First-principles data

ordered Sn0.25Ge0.75 (P-3m1, trigonal), under biaxial strain of +3% in the (0001) plane | PET-OMAD-S (machine-learned potential) | strain energy E_s 15.20 meV per atom | direction-averaged in-plane stress σ_ip (positive for tension) 3.001 GPa
HfZrTiN3 (P3m1), +0.75% biaxial strain in the (0001) plane | PET-OMat-S (machine-learned potential) | strain energy E_s 1.617 meV per atom | direction-averaged in-plane stress σ_ip (positive for tension) 3.087 GPa